[LC-ωPBE-D3(BJ)/SMD//B3LYP-D4 with no outer waters] aqueous conversion of [Sc(C2H7O7P2)(H2O)6]²⁺ (square antiprismatic, singlet, ligand bound by 2 phosphoryl O, protonated at alcohol O and phosphoryl O ×3) to [Sc(C2H7O7P2)(H2O)7]²⁺ (square antiprismatic, singlet, ligand bound by 1 phosphoryl O, protonated at alcohol O and phosphoryl O ×3), balanced by liquid water; ligand, in any protonation state: 1-hydroxyethane-1,1-diphosphonate (remark: not checked against measurements): standard Gibbs energy change at 25 °C = 22.8 kJ mol⁻¹
[B3LYP-D4/C-PCM] second intermediate in the aqueous cleavage of the Si-N bond of Si(SiH3)2(NH2)-NHSiH3 (a cluster model of silicon-rich nitride) by HF2⁻, 3 further explicit waters, etchant at 1 mol/L, associative path; at this point: adduct: Si-N bond distance (bond to the leaving group) = 1.862 Å
[r2SCAN on HSE06 geometries] monoclinic HfO2 (space group P21/c), interstitial Rh, charge 0, spin 1/2, about C1 symmetry, nucleus: Rh with 5 O at 2.11 to 2.44 Å and 2 Hf at 2.46 to 2.52 Å, part of the defect and with the most spin (remark: transition-metal guests' couplings missed their lab check; this charge is never the stable one; the orbital term is left out, and may be large): isotropic hyperfine constant a_iso of rhodium-103 = 125 MHz, anisotropic ¹⁰³Rh hyperfine constant b (A∥ = a + 2b) = 22.5 MHz
[r2SCAN+rVV10] one F atom on free-standing graphene with a divacancy rebuilt as three pentagons and three heptagons (remark: not checked against measurements; roughly relaxed, and needn't be a minimum or a saddle): energy of the atom held in the neck of the largest channel, relative to the free atom = 3.70 eV
[rev-vdW-DF2//r2SCAN+rVV10] ZnEt2 adsorbed on AlN(0001), with OH on three in four of the top Al atoms and H2O on the rest, molecular adsorption, coverage 1.00 nm⁻² (remark: not checked against measurements; the slab has an unscreened polarization field; the surface is metastable, as it has a lower form): E_ads (negative for stable adsorption) = -0.45 eV
[HSE06 on r2SCAN+rVV10 geometries] (110) 180° domain wall decorated with an oxygen vacancy in tetragonal PbTiO3, a, b lattice-matched to SrTiO3, defect charge +2 e, position (0.5, 0.5, 0) in fractions of the non-polar parent unit cell, 1 defect/91 Å² of domain wall (remark: not checked against measurements; may not be converged with the cell's length): clean-wall barrier for an equal wall area = 0.432 eV
[r2SCAN+rVV10//rev-vdW-DF2] reaction Ru(cymene)(tmm)* → Ru(CH2C(CH)CH2)(cymene)* + H* on Ru(0001) precovered with 3.8 NH per nm², 1.59 nm² cell, cymene: p-cymene, tmm: trimethylenemethane (remark: the same calculation in rev-vdW-DF2 missed its lab check on clean surfaces' barriers; any barrier to entering the layer is left out): energy of the activated complex relative to the reactant in the gas phase = -0.76 eV
[DD-PBE0 on HSE06 geometries] bixbyite In2O3 (space group Ia-3, no. 206), beryllium-on-indium substitution, charge 0, spin 1/2, on the In site with 6 O at a mean 2.19 Å, about C1 symmetry, nucleus: In with 6 O at 2.09 to 2.21 Å, 2.18 Å from the atom with the most spin (remark: a lower, rearranged state exists; the isotropic part lacks core polarization): A_iso(¹¹⁵In) = -106 MHz, ¹¹⁵In anisotropic HF coupling A_aniso (A∥ = A_iso + 2A_aniso) = -3.34 MHz
[r²SCAN] Fe interstitial in hydrogenated amorphous silicon nitride (a-SiN:H, 20 at.% H), 0 charge state, average over supercells (remark: the glass is a bond-switching model; the guest binds to a flaw of the glass in some cells): Bader charge on the iron (Fe) atom before migration = 1.02 e, net spin moment at the initial site of the migration path = 3.5 μ_B, minimum Fe–neighbour separation at the beginning of the migration path = 1.77 Å, E_strain of the glass (initial state of migration) = 3.71 eV
[G0W0@ωB97X-D3(BJ)//ωB97X-D3(BJ)] gaseous AlCl2(NHtBu), name: (tert-butylamido)dichloroaluminium (remark: not checked against measurements): binding energy of occupied level 2, counted from the highest, with levels of like energy grouped = 11.7 eV, binding energy of occupied level 3, counted from the highest, with levels of like energy grouped = 11.8 eV, binding energy of occupied level 4, counted from the highest, with levels of like energy grouped = 12.0 eV, binding energy of occupied level 5, counted from the highest, with levels of like energy grouped = 12.4 eV, binding energy of occupied level 6, counted from the highest, with levels of like energy grouped = 13.0 eV, binding energy of occupied level 7, counted from the highest, with levels of like energy grouped = 13.4 eV
[rev-vdW-DF2] the reaction OCHCH2CO* → CHCH2CO* + O* on Ir(100) (remark: not checked against measurements): reaction energy E_rxn, non-interacting separate adsorbates = -0.18 eV
[HSE06 on r2SCAN geometries] Ga-Zn-O in the amorphous phase (Ga:Zn at. ratio 2:1), Zn atom (bonded to 3 O at 1.83 to 1.90 Å), melt-quench model no. 6, without defects (remark: such values missed their lab check; a learned potential made the glass): ⁶⁷Zn NMR quadrupolar coupling parameter C_Q = 60.7 MHz
[r²SCAN] In-Ga-O in the amorphous phase (In:Ga at. ratio 3:1), In atom (bonded to 5 O; to 4 O without the defect; 3.80 Å from the defect) at an O vacancy (charge 0; the missing O was bonded to 2 In and 2 Ga; nearest metals Ga at 1.7 Å, In at 2.3 Å, Ga at 2.4 Å, In at 2.5 Å and Ga at 3.5 Å) (remark: not checked against measurements; a learned potential made the glass; the structure isn't a minimum in HSE06; it may ionize in a larger cell; with the core hole its sign may differ): initial-state ΔBE(In 1s) vs. the In mean in the defect-free film = 0.47 eV, initial-state In 1s core-level binding energy shift relative to the same atom in the defect-free structure = 0.22 eV
[harmonic transition-state theory on r2SCAN+rVV10//rev-vdW-DF2] CH2CHCH2 loss from Rh(CH2CHCH2)3* to give Rh(CH2CHCH2)2* and CH2CHCH2* on Rh(111) with a pre-existing adlayer of 3.2 CH2CHCH2 per nm², lateral cell area: 1.57 nm² (remark: the same calculation in rev-vdW-DF2 missed its lab check on clean surfaces' barriers; only an estimate, as no saddle converged; the slab's lower magnetic state isn't used; may be too fast, as any rise to the separated fragments isn't counted): log10 kf(200 °C) in s⁻¹ = 5.6, log10 kf(300 °C) in s⁻¹ = 6.8, log10 kf(400 °C) in s⁻¹ = 7.6, log10 of the reactive sticking coefficient at 300 °C, neglecting site blocking by the layer = -6.5
[r2SCAN on PBEsol geometries] cubic AlRu (space group Pm-3m, no. 221), random substitution of ruthenium by fluorine, Ru-site fraction 12%, overall site fraction 6.1/100 (remark: many defects may have changed form on relaxing; not fully relaxed): Fermi-level DOS per atom = 0.66 states/(eV atom)
[HSE] corundum (Al2O3), interstitial tantalum atom, M_tot = 1 μ_B at q = +4, M_tot = 0 μ_B at q = +3 (remark: the same atoms are lower as another defect; an unsure charge correction; one vibration describes it poorly; such barriers missed their lab check, and real ones can be far lower): electron capture barrier Eb (classical, CCD, initial charge state q = +4) = 1.55 eV, Eb (Marcus), electron capture, q = +4 = 0.81 eV, classical hole trapping barrier from configuration-coordinate potential energy curves, defect charge +3 before capture = 1.80 eV, Marcus-theory energy barrier to hole capture, initial charge +3 = 0.37 eV
[ωB97X-D3(BJ)] vapor-phase conversion of GeH2(CH2CH3)2 and Zn(C2H5)2 into GeH(CH2CH3)3 and ZnH(C2H5) by exchange of ligands: first reactant's reacting Ge–H bond length = 1.54 Å, MBO(Ge–H) for the reacting bond in the first reactant = 0.95, atomic charge of Ge in the first reactant from Hirshfeld population analysis = 0.31 e, internuclear distance of the reacting Zn–C bond in the second reactant = 1.96 Å, MBO of the reacting Zn–C bond in reactant 2 = 0.97, Hirshfeld atomic charge q(Zn) in the second reactant = 0.48 e
[HISS] cubic Y2O3 (space group Ia-3), interstitial H, net spin 0 μB at charge +1 and 1 μB at charge 0 (remark: one charge is never the lowest (negative U); from an extrapolated curve; such values missed their lab check): lattice relaxation energy in charge state 0, starting from the relaxed structure of charge state +1 = 1.38 eV, SHR in charge state 0, from the geometry of charge state +1 = 36
[GGA-PBEsol] Sn_4/(2×1)-O/W(110) (θ_O = 0.5 ML, O at 3-fold hollow sites), adsorbed without reacting with the surface (remark: the same calculation in r2SCAN+rVV10 missed its lab check; a larger cell may hold a lower, longer shape; the flat form isn't level): relative energy of the upright or heaped isomer with respect to the flat-lying isomer = 0.43 eV
[r²SCAN] ordered Hf0.5Zr0.5O2 (space group Pc, no. 7), titanium-on-hafnium substitution adjacent to a carbon-on-oxygen substitution, -2 charge state, polar o-phase, Hf and Zr ordered on alternate (001) planes, O site with O–Hf = 2.12–2.24 Å (×2) and O–Zr = 2.15–2.26 Å (×2): Q_O (Bader, single atom at r = 3.0 Å from the defect centre) = -1.32 e, O Bader charge (mean of 2 atoms, 3.3 Å from defect centre) = -1.31 e, O Bader charge (mean of 2 atoms, 3.4 Å from defect centre) = -1.33 e, Q_O (Bader, single atom at r = 3.6 Å from the defect centre) = -1.34 e, Q_O (Bader, single atom at r = 4.9 Å from the defect centre) = -1.33 e
[PBEsol on r2SCAN geometries] cubic RuSi (space group Pm-3m, no. 221), Mn in solid solution, chemical-potential range limited by precipitation of the pure elements or by vacancies forming spontaneously, without other compounds as competing phases (remark: the same calculation in r2SCAN missed its lab check; may not be converged with the cell's size; this route is in doubt): activation energy for Si-vacancy-mediated diffusion at equilibrium under Ru-rich conditions, referenced to the most stable site = 3.49 eV, equilibrium activation energy Q for diffusion via Si vacancies in the Si-rich limit, measured from its lowest-energy site = 6.25 eV
[harmonic transition-state theory on optB88-vdW//rev-vdW-DF2] reaction Cu(hfac)(vtms)* → Cu(vtms)* + hfac* on Al/Cu-terminated θ-CuAl2(101), hfac: hexafluoroacetylacetonate, vtms: vinyltrimethylsilane, SiC5H12 (remark: the same calculation in rev-vdW-DF2 missed its lab check on barriers; the surface itself rearranges): lg(k_rev/s⁻¹) at 300 °C, site-normalised, unit coverages = 6.6
[HISS] ordinary Si-O bond near the interface of Si4O5N2 with Si(001), 1.4 Å into the amorphous Si4O5N2 from interface 1, total charge 0, reaction: among the atoms of Si-O + HF, a step that breaks F-H and forms Si-F and O-H (remark: one path at one site in one model; a more direct path may be much lower; not checked against measurements): forward energy barrier = 1.86 eV, reverse energy barrier = 1.38 eV
[PW6B95-D3(BJ)//ωB97X-D3(BJ)] intermediate of the gas-phase ligand exchange Ni(acac)2 + AlH(CH3)2 → NiH(acac) + Al(acac)(CH3)2, triplet, with both the old and the new bonds; acac: acetylacetonate (remark: not checked against measurements; a ground state's spin is unsure): H − H(separated reactants) at 298 K = -150.9 kJ mol⁻¹